Simulation summary

* Bi2Te3-type indium sesquitelluride, at 1 GPa: TM density of states within about 0.2 eV of the Fermi level 0.245 states/eV per atom
* TaTi₂S₂Se₄ (space group Cm): rVV10 density of states within about 0.2 eV of the Fermi level 0.480 states/eV per atom
* BaAuAg (space group C2/m): GGA-PBEsol density of states within about 0.2 eV of the Fermi level 0.402 states/eV per atom
* hexagonal FeGe (space group P6/mmm), -3% uniaxial strain along [0001]: r²SCAN density of states within about 0.2 eV of the Fermi level 0.547 states/eV per atom, spin polarisation near the Fermi level -2.73 %, largest spin moment on one atom 2.292 μB, energy relative to the unstrained cell 10.04 meV/atom, uniaxial stress, positive in tension -6.822 GPa; vs experimental value: unstrained FeGe (hexagonal, P6/mmm): ordered moment = 1.67 μB (for Fe, 4.2 K)
* Mn₂CoPdNi₂ (space group P4/mmm), at 4 GPa: HSE (remark: doubtful: the cell isn't fully relaxed) density of states within about 0.2 eV of the Fermi level 0.234 states/eV per atom, spin polarisation near the Fermi level -3.95 %, largest spin moment on one atom 4.277 μB
* W₂Pt₄Ni₃ (space group C2/m), +1.2% uniaxial strain parallel to [100]: optB86b-vdW density of states within about 0.2 eV of the Fermi level 0.481 states/eV per atom
* FePt3 (space group P4/mmm): OFR2 (remark: not the ground state) density of states within about 0.2 eV of the Fermi level 0.972 states/eV per atom, mean Fermi velocity 4.245 10⁵ m/s, spin polarisation near the Fermi level -0.15 %, largest spin moment on one atom 3.068 μB; vs experimental value: FePt3 (Cu3Au type, Pm-3m): ordered moment = 3.3 μB (for Fe, atomically ordered, neutron diffraction)
* TaNbCo2Al4 (space group P-4m2): HSE density of states within about 0.2 eV of the Fermi level 0.249 states/eV per atom
* Ta2Sn (space group I4/mmm): PBEsol+SOC density of states within about 0.2 eV of the Fermi level 0.451 states/eV per atom, mean Fermi velocity 4.624 10⁵ m/s
* SrPd₂Si₂ (space group P4/nmm): LDA density of states within about 0.2 eV of the Fermi level 0.458 states/eV per atom
* La₄IrRh₃Au₂ (space group Cm), +2.25% uniaxial strain parallel to [100]: vdW-DF-cx density of states within about 0.2 eV of the Fermi level 0.680 states/eV per atom
* hexagonal tungsten monocarbide (space group P6̄m2), under biaxial strain of -1.5% in the (112̄0) plane: HSE density of states within about 0.2 eV of the Fermi level 0.095 states/eV per atom, energy relative to the unstrained cell 14.84 meV/atom, mean in-plane stress, positive in tension -15.61 GPa
* Sc5RuPd4 (space group P4/mmm): AM05 density of states within about 0.2 eV of the Fermi level 0.528 states/eV per atom
* CuIn2Bi (space group R3m): OFR2 density of states within about 0.2 eV of the Fermi level 0.446 states/eV per atom, mean Fermi velocity 8.805 10⁵ m/s
* Ba₂SrRuS₆ (space group I4/m), at 4.5 GPa: r²SCAN (remark: doubtful: the average over energy may be far from the value at the Fermi level itself, and can even change the other way) density of states within about 0.2 eV of the Fermi level 0.312 states/eV per atom
* Hf₅Se₄ (space group I4/m): TM density of states within about 0.2 eV of the Fermi level 0.435 states/eV per atom